Simulation summary

compound & space group & functional & remark & energy of mixing from BaZrO3 and SrZrO3 in the Pm-3m structure [meV/atom] \\
\hline
ordered Ba$_{0.5}$Sr$_{0.5}$ZrO$_3$ & P4/mmm, #123 & PBE0+D3(BJ) & doubtful: it includes the strain energy of another functional's geometry & 1.160 \\